Q: What does HSE06 give for the vacancy-Te pair (VSi–TeSi) in 3C-SiC (in the lowest-energy configuration along its migration path) (remark: a rival form or path lies close; not checked against measurements)?
A: The lowest eigenvalue of the elastic dipole tensor in charge state +1, with the Fermi level at the VBM (positive for lattice expansion) is -24.7 eV, the elastic dipole tensor, middle principal component, q = +1, EF at VBM, positive if the defect expands the lattice is 3.1 eV and the P_max(q = +1, EF = E_VBM), largest eigenvalue of the elastic dipole tensor (positive = expansion) is 12.4 eV.

Q: What does HSE06 give for the Pd interstitial (Pdᵢ) in θ-Al₂O₃ (in the lowest-energy configuration along its migration path) (remark: a rival form or path lies close; not checked against measurements)?
A: The lowest eigenvalue of the elastic dipole tensor in charge state +2, with the Fermi level at the VBM (positive for lattice expansion) is 2.3 eV, the elastic dipole tensor, middle principal component, q = +2, EF at VBM, positive if the defect expands the lattice is 20.3 eV and the P_max(q = +2, EF = E_VBM), largest eigenvalue of the elastic dipole tensor (positive = expansion) is 35.0 eV.